B₂MgO₆Zr [R-3, #148] | r²SCAN | pressure coefficient of the band gap dE_g/dP 14.9 meV/GPa | theoretical derivative of the band gap with respect to ln V -2.16 eV | theoretical dE_g^dir/d ln V -2.80 eV | B 145 GPa
As₄GeSr₄ [P-43n, #218] | r²SCAN+rVV10 | pressure coefficient of the band gap dE_g/dP -20.7 meV/GPa | theoretical derivative of the band gap with respect to ln V 0.99 eV | theoretical dE_g^dir/d ln V 0.99 eV | B 47.6 GPa
CaN₆ [Fddd, #70] | r²SCAN | pressure coefficient of the band gap dE_g/dP 26.4 meV/GPa | theoretical derivative of the band gap with respect to ln V -1.28 eV | theoretical dE_g^dir/d ln V -1.28 eV | B 48.5 GPa [measured: bulk modulus = 31 GPa]
CaPZn [C2/m, #12] | r²SCAN | pressure coefficient of the band gap dE_g/dP 8.2 meV/GPa | theoretical derivative of the band gap with respect to ln V -0.51 eV | theoretical dE_g^dir/d ln V 1.26 eV | B 62.0 GPa
HgBeSe2 [Pna21] | r²SCAN | pressure coefficient of the band gap dE_g/dP 46.7 meV/GPa | theoretical derivative of the band gap with respect to ln V -2.94 eV | theoretical dE_g^dir/d ln V -2.94 eV | B 63.0 GPa
Ba₂O₈Pt₃ [R-3m, #166] | r²SCAN | pressure coefficient of the band gap dE_g/dP -8.9 meV/GPa | theoretical derivative of the band gap with respect to ln V 1.03 eV | theoretical dE_g^dir/d ln V 0.43 eV | B 116 GPa
RhAsSe [P213] | r²SCAN | pressure coefficient of the band gap dE_g/dP 20.6 meV/GPa | theoretical derivative of the band gap with respect to ln V -2.94 eV | theoretical dE_g^dir/d ln V -2.07 eV | B 143 GPa
CdMgSSe [P3m1, #156] | r²SCAN+rVV10 | pressure coefficient of the band gap dE_g/dP 43.6 meV/GPa | theoretical derivative of the band gap with respect to ln V -2.43 eV | theoretical dE_g^dir/d ln V -2.43 eV | B 55.8 GPa